DFT results

ScFeCo(031) surface (Imma, no. 74) / r²SCAN / γ_surf 2.23 J m-2
Cs4Li4CrMo3O16(110) surface (P-43m, no. 215), treated as non-magnetic / r2SCAN+rVV10 / γ_surf 0.39 J m-2
Li3CuHgZnSnSiS8(010) surface (P1, no. 1) / r²SCAN / γ_surf 0.32 J m-2
Sr2N(0001) surface (R-3m, no. 166) / r²SCAN / γ_surf 0.40 J m-2
CsPb26Se26Br (Fm-3m), (100) surface / r²SCAN / γ_surf 0.18 J m-2
ScGaO3(11-20) surface (P63cm, no. 185) / r²SCAN / γ_surf 1.12 J m-2
ordered In0.5Al0.5As(110) surface (Pna21, no. 33) / r2SCAN+rVV10 / γ_surf 0.75 J m-2
BaGa4O7 (P63/m), (0001) surface / r²SCAN / γ_surf 1.08 J m-2
Y2O2Te(103) surface (I4/mmm, no. 139) / r2SCAN+rVV10 / γ_surf 0.97 J m-2
TiTa3S6(021) surface (Cmcm, no. 63) / r2SCAN+rVV10 / γ_surf 1.30 J m-2
Sr3Mg8Rh4(110) surface (Fm-3m, no. 225) / r²SCAN / γ_surf 0.84 J m-2
Hf6Rh7As3Te4(10-11) surface (R3, no. 146) / r²SCAN (remark: may be polar) / γ_surf 1.45 J m-2
Pt2CuAl(114) surface (I4/mmm, no. 139) / r2SCAN+rVV10 / γ_surf 2.26 J m-2
LuCo2B2 (I4/mmm), (105) surface, no spin / r²SCAN / γ_surf 2.43 J m-2
InHfS2(0001) surface (R3m, no. 160) / r²SCAN (remark: perhaps lowered by a distortion) / γ_surf 0.17 J m-2
η-Ta2N3(101) surface / r²SCAN / γ_surf 1.85 J m-2
RbWO3(310) surface (Pm-3m, no. 221) / r2SCAN+rVV10 / γ_surf 1.18 J m-2
BaSc11Zr4N16(001) surface (I4/mmm, no. 139) / r²SCAN / γ_surf 0.58 J m-2
Ta13VB4C12(10-19) surface (P-3m1, no. 164) / r²SCAN / γ_surf 1.84 J m-2
Cu15O8(0001) surface (R-3m, no. 166) / r²SCAN / γ_surf 0.72 J m-2
Hf2TiW3(10-11) surface (P63/mmc, no. 194) / r²SCAN / γ_surf 2.80 J m-2
Ni5Be4Si2 (Immm), (001) surface, no spin / r²SCAN / γ_surf 2.18 J m-2
CsBiTe2(110) surface (C2/c, no. 15) / r2SCAN+rVV10 / γ_surf 0.15 J m-2
Fe3CoAlSi3(3-1-21) surface (R3, no. 146) / r²SCAN / γ_surf 2.16 J m-2
PtRuP8F24 (C2), (10-1) surface / r2SCAN+rVV10 (remark: perhaps lowered by a distortion) / γ_surf 0.11 J m-2
C51S(10-11) surface (R3, no. 146) / r²SCAN / γ_surf 2.87 J m-2
HgBeSe2 (I-42d), (103) surface / r²SCAN / γ_surf 0.44 J m-2
V5B6(001) surface (I41/amd, no. 141) / r²SCAN / γ_surf 3.89 J m-2
CsSc4N2Te3(001) surface (P4/mmm, no. 123) / r²SCAN / γ_surf 0.26 J m-2
GeSe2(010) surface (I212121, no. 24) / r2SCAN+rVV10 / γ_surf 0.34 J m-2
Cu2Sc2O5(010) surface (Pna21, no. 33) / r2SCAN+U+rVV10 / γ_surf 1.46 J m-2
YCoGa(201) surface (Pnma, no. 62) / r²SCAN / γ_surf 1.47 J m-2